GAM predicts that the (10-10) surface of Ti2Si (P-62m) (17.7 Å film) (remark: doubtful: it includes the strain energy of another functional's geometry) has a surface energy of 2.82 J/m2.
SevenNet-l3i5 (machine-learned potential) gives Re substituting for Si in TaSi2 (P3112) (1 in 18) a substitution energy of 1.28 eV.
r2SCAN meta-GGA predicts that a neutral Ga self-interstitial in As₄Ga₆PSb (Cm) (36-atom supercell) has a largest shift of a host atom of 0.132 Å.
GGA-PBEsol predicts that the (100) facet of B₂La₂N₃Ni₂Y (I4/mmm) (thickness t = 5.5 Å) (remark: doubtful) has a density of states within about 0.2 eV of the Fermi level of 0.474 states/eV per atom.
GGA-PBEsol predicts that the (11-20) surface of YNi2Cu (R-3m) (8.1 Å film) has a work function of 4.17 eV.
r2SCAN+D3(BJ) gives a 2D form of Ge₂PtS₂Te₂ (C2/m) (2 monolayers) an ionization energy of 5.82 eV.
HSE06 hybrid DFT gives a neutral C interstitial in ScMnGe (P31m) (27-atom cell) a density of states within about 0.4 eV of the Fermi level of 0.348 states/eV per atom, a spin polarisation near the Fermi level of -47.78 %, a net spin moment of the cell of 34.51 μB and a largest spin moment on one atom of 4.104 μB.
r2SCAN meta-GGA predicts that substitutional Sb on the Se site (site 2 of 3) in S₂Se₃TeZn₆ (Cm) (1 of 9 replaced) has a calculated widest gap near the Fermi level of 1.440 eV and a calculated gap between filled and empty levels of 0.000 eV.
WC predicts that the (11-20) facet of Al₄InP₃Sb₂ (R3m) (thickness t = 4.1 Å) has a calculated band gap of 1.87 eV.
r2SCAN meta-GGA predicts that Mo substituting for Fe in FePd3 (I4/mmm) (1 in 8) has a lattice constant a of 3.892 Å, a lattice constant c of 7.638 Å, a mean distance from the doped site to its 12 nearest neighbours of 2.728 Å and a change in volume per atom of 0.487 %.
MACE-MPA-0 (machine-learned potential) predicts that WMo2Ge4Si2 (Fmm2) has a volume of 14.9 Å³/atom.
HSE06 hybrid DFT predicts that the (101) surface of ScHf4Rh5 (P4/mmm) (12.6 Å film) has a density of states within about 0.2 eV of the Fermi level of 0.517 states/eV per atom.
r2SCAN meta-GGA gives CoCu2Al2 (I4/mmm) a volume of 13.0 Å³/atom.
WC gives In substituting for Si in Sn2GeSi (P-6m2) (1 in 8) (remark: doubtful: it includes the strain energy of another functional's geometry) a substitution energy of 0.38 eV.
HSE06 hybrid DFT gives the (0001) facet of Mo₂TaW₂ (R-3m) (thickness t = 4.6 Å) a density of states within about 0.2 eV of the Fermi level of 0.929 states/eV per atom.
HSE06 hybrid DFT predicts that substitutional Al on the Si site in Co₃Si (Fm-3m) (1 of 8 replaced) has a density of states within about 0.4 eV of the Fermi level of 0.182 states/eV per atom, a spin polarisation near the Fermi level of 33.42 %, a net spin moment of the cell of 35 μB and a largest spin moment on one atom of 2.119 μB.
PET-OMAD-S+D3(BJ) (machine-learned potential) gives a neutral Ga-site vacancy (site 2 of 5) in Al₂As₂Ga₅Sb₅ (P1) (relative to the pure elements, supercell of 28 atoms) a defect formation energy of 2.41 eV.
GGA-PBEsol gives the (10-10) facet of Ru₄ScZr₃ (R-3m) (thickness t = 3.9 Å) a surface energy of 2.51 J/m2.
HISS gives a neutral Pd-site vacancy in AgPdY₂ (P4/mmm) (32-atom supercell) a density of states within about 0.4 eV of the Fermi level of 0.577 states/eV per atom.
SevenNet-0 (machine-learned potential) predicts that GaGeMn₆ (Amm2) (remark: doubtful) has a volume of 12.1 Å³/atom.
r2SCAN+rVV10 gives substitutional Cr on the Sc site in rhombohedral CuO₂Sc (1 of 7 replaced) a net spin moment of the cell of 3 μB and a largest spin moment on one atom of 2.592 μB.
PBEsol+DMFT gives Co₄NbPt (F-43m) a largest lasting moment of a d shell in the paramagnet of 0.660 μB and a largest instantaneous moment of a d shell of 1.749 μB.
r2SCAN+rVV10 gives the (11-20) facet of Br₆KNaTe (P312) (thickness t = 7.3 Å) an electron affinity of 4.35 eV.
DFT-LDA gives the (10-10) surface of Cs2PtF6 (P-3m1) (10.7 Å film) an ionization energy of 5.56 eV.
BEEF-vdW predicts that substitutional Cu on the Co site in AlCoMn₂ (F-43m) (12.5% Cu doping) (remark: doubtful: the moment doesn't fit the electron count, so bands are partly filled on this k-mesh) has a net spin moment of the cell of 14.17 μB and a largest spin moment on one atom of 2.745 μB.
r2SCAN+rVV10 gives a 2D form of S₅SeTa₂W (Cm) (1-layer) (remark: doubtful) a work function of 5.91 eV.
PET-MAD-S 1.6 (machine-learned potential) predicts that In substituting for Si in La2Ni2GeSi (P4mm) (1 in 4) has a substitution energy of 0.76 eV.
PET-OMat-S (machine-learned potential) gives Ca10PbSb5 (Amm2) (far pair) an interaction energy of the pair (negative for attraction) of 0.017 eV.
MS-B86bl predicts that a 2D form of Se₅V (Cmcm) (2 monolayers) has a net moment of 0.17 μB/atom.
optB88-vdW predicts that substitutional Se on the C site (site 1 of 2) in CN₂Nb₂Ta (P3m1) (1 of 8 replaced) has a density of states within about 0.4 eV of the Fermi level of 0.323 states/eV per atom.
HSE06 hybrid DFT gives Cs2NiPdC4N4Br2 (I4/mmm) a calculated band gap of 2.85 eV.
HISS predicts that KNaPH (P3m1) has a calculated band gap of 2.15 eV.